Calculated properties

At the r²SCAN level, O-deficient site (V_O) with added N close to the a-Al₂O₃/a-In₃GaZn₂O₈ interface (at a depth of 2.6 Å in amorphous In₃GaZn₂O₈ from interface 1) (remark: one site in one model; one charge is only metastable; the glass itself may hold the carrier; the same calculation in HSE06 missed its lab check) shows a transition level above valence band of amorphous In3GaZn2O8 (+1/0) of -0.01 eV.

At the HSE06 level, O-deficient site (V_O) with added H close to the a-HfO₂/a-In₃GaZn₂O₈ interface (at a depth of 2.9 Å in amorphous In₃GaZn₂O₈ from interface 1) (remark: one site in one model; one charge is only metastable; the glass itself may hold the carrier; the passivant doesn't stay bonded at the defect; includes a wider rearrangement of the stack; its depth differs with its charge; this method missed its lab check) shows a transition level above valence band of amorphous In3GaZn2O8 (+3/+1) of 2.54 eV.